DFT-r2SCAN predicts that a (111)-oriented half-Heusler HoPdBi surface (Ho-terminated, with Pd beneath) has a WF of 3.25 eV.
r2SCAN+rVV10 predicts that a neutral In vacancy defect in tetragonal ZnIn2SnAs4 (I-42m) (In-rich) (remark: ends as As on In's site beside a vacancy of As) has a defect formation energy of 2.74 eV.
r2SCAN+rVV10 with HSE06 band edges predicts that substitutional F on the O site in rhombohedral PtO2N2 (R-3m) (in equilibrium with the phases into which the crystal would decompose) has a ΔH_f (E_F = E_VBM + E_g/2) of 1.08 eV.
DFT-r2SCAN predicts that the (100) surface of MgPtAl (Pnma) (ending in Mg over Al) has a surface energy γ of 1.28 J/m².
DFT-r2SCAN gives the (001) surface of tetragonal thorium oxide telluride (ThOTe) (P4/nmm) (Te-terminated, with Th beneath) an E_cleav of 7.1 meV/Å² and an isotropic surface stress f (tensile positive) of 0.2 N/m.
r2SCAN+rVV10 with HSE06 band edges predicts that interstitial Na in Na3SmBr6 (R-3) (in the growth that favours it most) (remark: further charges may be stable) has a ΔH_f (E_F = E_VBM + E_g/2) of -1.06 eV.
DFT-r2SCAN predicts that S in dilute solid solution in cubic MnCu7 (Fm-3m) (remark: it replaces Mn) has a dissolution energy at saturation of 2.09 eV and a change in volume on solute incorporation of 0.1 Å³ per solute atom.
DFT-r2SCAN gives a neutral Au vacancy defect in tetragonal BaAuSn3 (I4mm) (Au-rich) an unrelaxed defect formation energy of 1.31 eV.
r2SCAN with HSE06 band edges predicts that Li vacancy in LiTiF5 (C2/c) (remark: further charges may be stable) has an E(+1/−1) - E_VBM of 1.50 eV and an E_CBM - E(+1/−1) of 4.87 eV.
DFT-r2SCAN predicts that the (001) surface of ScVPt2Sn2 (Pmn21) (ending in Pt over ScVSn2) has a WF of 4.13 eV.
DFT-HSE06 gives a (110)-oriented pyrite-type osmium(IV) sulfide surface (Pa-3) (S-terminated, with Os2S2 beneath, from the bulk band edges) an ionization energy of 5.84 eV.
r2SCAN+U predicts that a (110)-oriented monoclinic Ni5O8 surface (C2/m) (O-terminated, with O and Ni beneath) has a vertical relaxation of surface oxygen (negative towards the centre of the slab) of 0.15 angstrom.
DFT-r2SCAN predicts that a B vacancy defect complexed with substitutional C on the As site in zinc-blende boron monoarsenide has an E(0/−1) - E_VBM of 0.39 eV, an E(−1/−2) - E_VBM of 0.82 eV and an E(−2/−3) - E_VBM of 1.28 eV.
PBE0 predicts that substitutional Zn on the In site complexed with substitutional C on the O site in bixbyite diindium trioxide (remark: C_O–Zn_In(+5) may not be converged; C_O(+6) may not be converged) has a binding energy E_b (isolated defects minus complex) for (C_{O}-Zn_{In})^{•••••} from C_{O}^{••••••} + Zn_{In}′ of 3.81 eV.
DFT-r2SCAN predicts that a neutral Fe vacancy in ScFe4P2 (P42/mnm) (Fe-rich) has a defect formation energy of 1.13 eV.
DFT-HSE06 gives monoclinic Pb8O5(PO4)2 (C2/m) a computed electronic band gap of a single layer of 3.76 eV.